Computed values

r²SCAN shifted to the HSE06 gap predicts that Ca5 F12 Li2 in C2/m has a photon energy at which the direct absorption coefficient reaches 1 μm⁻¹ of 8.78 eV, a theoretical onset energy in excess of the band gap Eg of 0.14 eV, a photon energy at which the direct absorption coefficient reaches 10 μm⁻¹ of 9.88 eV, an optical absorption coefficient for vertical transitions at a wavelength of 589 nm of 0.00 per μm and an ideal PCE at 0.5 μm absorber thickness (direct transitions only) of 0.0 %.

r²SCAN shifted to the HSE06 gap gives Cu1 F9 Hg2 Rb3 in C2/m a photon energy at which the direct absorption coefficient reaches 1 μm⁻¹ of 3.61 eV, a theoretical onset energy in excess of the band gap Eg of 1.00 eV, a photon energy at which the direct absorption coefficient reaches 10 μm⁻¹ of 4.60 eV, an optical absorption coefficient for vertical transitions at a wavelength of 589 nm of 0.00 per μm and an ideal PCE at 0.5 μm absorber thickness (direct transitions only) of 1.5 %.

r²SCAN+rVV10 shifted to the HSE06 gap gives Br6 In1 K2 Rb3 in C2/m a photon energy at which the direct absorption coefficient reaches 1 μm⁻¹ of 4.02 eV, a theoretical onset energy in excess of the band gap Eg of 0.06 eV, a photon energy at which the direct absorption coefficient reaches 10 μm⁻¹ of 4.55 eV, an optical absorption coefficient for vertical transitions at a wavelength of 589 nm of 0.00 per μm and an ideal PCE at 0.5 μm absorber thickness (direct transitions only) of 0.0 %.

r²SCAN+U shifted to the HSE06 gap gives Na3Co(CO3)(PO4) in P21 a photon energy at which the direct absorption coefficient reaches 1 μm⁻¹ of 4.89 eV, a theoretical onset energy in excess of the band gap Eg of 0.01 eV, a photon energy at which the direct absorption coefficient reaches 10 μm⁻¹ of 6.49 eV, an optical absorption coefficient for vertical transitions at a wavelength of 589 nm of 0.00 per μm and an ideal PCE at 0.5 μm absorber thickness (direct transitions only) of 0.0 %.

r²SCAN shifted to the HSE06 gap predicts that Cd1 Ga4 O8 Sr1 in Imm2 has a photon energy at which the direct absorption coefficient reaches 1 μm⁻¹ of 4.09 eV, a theoretical onset energy in excess of the band gap Eg of 0.14 eV, a photon energy at which the direct absorption coefficient reaches 10 μm⁻¹ of 4.71 eV, an optical absorption coefficient for vertical transitions at a wavelength of 589 nm of 0.00 per μm and an ideal PCE at 0.5 μm absorber thickness (direct transitions only) of 0.0 %.

r²SCAN shifted to the HSE06 gap predicts that Mn1 O12 Te3 Tl2 in R-3m has a photon energy at which the direct absorption coefficient reaches 1 μm⁻¹ of 3.28 eV, a theoretical onset energy in excess of the band gap Eg of 0.18 eV, a photon energy at which the direct absorption coefficient reaches 10 μm⁻¹ of 3.82 eV, an optical absorption coefficient for vertical transitions at a wavelength of 589 nm of 0.00 per μm and an ideal PCE at 0.5 μm absorber thickness (direct transitions only) of 2.5 %.

r²SCAN+U shifted to the HSE06 gap gives Mo1 O4 P1 in Cmcm a photon energy at which the direct absorption coefficient reaches 1 μm⁻¹ of 4.05 eV, a theoretical onset energy in excess of the band gap Eg of 0.42 eV, a photon energy at which the direct absorption coefficient reaches 10 μm⁻¹ of 5.13 eV, an optical absorption coefficient for vertical transitions at a wavelength of 589 nm of 0.00 per μm and an ideal PCE at 0.5 μm absorber thickness (direct transitions only) of 0.0 %.

r²SCAN+rVV10 shifted to the HSE06 gap predicts that C17H14O3S in P-1 has a photon energy at which the direct absorption coefficient reaches 1 μm⁻¹ of 3.91 eV, a theoretical onset energy in excess of the band gap Eg of 0.11 eV, a photon energy at which the direct absorption coefficient reaches 10 μm⁻¹ of 4.01 eV, an optical absorption coefficient for vertical transitions at a wavelength of 589 nm of 0.00 per μm and an ideal PCE at 0.5 μm absorber thickness (direct transitions only) of 0.1 %.

r²SCAN shifted to the HSE06 gap predicts that Cr2 Na1 O8 Pm1 in I-4m2 (remark: 4f levels left out) has a photon energy at which the direct absorption coefficient reaches 1 μm⁻¹ of 3.74 eV, a theoretical onset energy in excess of the band gap Eg of 0.16 eV, a photon energy at which the direct absorption coefficient reaches 10 μm⁻¹ of 4.19 eV, an optical absorption coefficient for vertical transitions at a wavelength of 589 nm of 0.00 per μm and an ideal PCE at 0.5 μm absorber thickness (direct transitions only) of 0.4 %.

r²SCAN+U shifted to the HSE06 gap predicts that Li4 Mn1 O7 Si2 in Cc has a photon energy at which the direct absorption coefficient reaches 1 μm⁻¹ of 5.53 eV, a theoretical onset energy in excess of the band gap Eg of 0.47 eV, a photon energy at which the direct absorption coefficient reaches 10 μm⁻¹ of 7.56 eV, an optical absorption coefficient for vertical transitions at a wavelength of 589 nm of 0.00 per μm and an ideal PCE at 0.5 μm absorber thickness (direct transitions only) of 0.0 %.

r²SCAN+rVV10 shifted to the HSE06 gap gives Cl2 Cu3 O6 Se2 in C2/m a photon energy at which the direct absorption coefficient reaches 1 μm⁻¹ of 3.52 eV, a theoretical onset energy in excess of the band gap Eg of 0.27 eV, a photon energy at which the direct absorption coefficient reaches 10 μm⁻¹ of 3.64 eV, an optical absorption coefficient for vertical transitions at a wavelength of 589 nm of 0.00 per μm and an ideal PCE at 0.5 μm absorber thickness (direct transitions only) of 1.1 %.

r²SCAN shifted to the HSE06 gap + spin-orbit coupling predicts that bismuth niobate (BiNbO4) in C2/c has a photon energy at which the direct absorption coefficient reaches 1 μm⁻¹ of 3.55 eV, a theoretical onset energy in excess of the band gap Eg of 0.08 eV, a photon energy at which the direct absorption coefficient reaches 10 μm⁻¹ of 3.65 eV, an optical absorption coefficient for vertical transitions at a wavelength of 589 nm of 0.00 per μm and an ideal PCE at 0.5 μm absorber thickness (direct transitions only) of 1.0 %.